DFT results

* In8PtLi2 (#123), (001) surface: r²SCAN specific surface energy 0.48 J/m²